DFT results

Q: What does r2SCAN give for tetragonal Ti4CoAg intermetallic (P4/mmm)?
A: The density of states within about 0.2 eV of the Fermi energy is 0.588 states/eV per atom, the spin polarisation near the Fermi level is 7.42 % and the largest on-site spin moment is 1.163 Bohr magnetons.

Q: What does PBEsol give for Ag3In5 (Cm) (remark: doubtful)?
A: The density of states within about 0.2 eV of the Fermi energy is 0.295 states/eV per atom.

Task: estimate the LAK result for tetragonal TaFe6In intermetallic (P4/mmm).
Answer: density of states within about 0.2 eV of the Fermi energy 0.655 states/eV per atom, spin polarisation near the Fermi level -14.37 % and largest on-site spin moment 2.749 Bohr magnetons

Q: What does rMS-RPBEl give for ZrPd5Ga (P4/mmm) (+2% uniaxial strain along [001], other dimensions held)?
A: The density of states within about 0.2 eV of the Fermi energy is 0.197 states/eV per atom.